Calculated properties

formula & symmetry & functional & average electron effective mass [m0] \\
\hline
HgTeSeS & C2/m & HLE16 & 0.49 \\
tetragonal ZnAt$_2$ & P4$_2$/nmc, no. 137 & DFT-LDA & 0.12 \\
tetragonal Mg$_2$Zn$_3$Se$_5$ & I-4m2, no. 119 & WC & 0.13 \\
trigonal CsYCdI$_6$ & P312, no. 149 & DFT (PBEsol) & 0.64 \\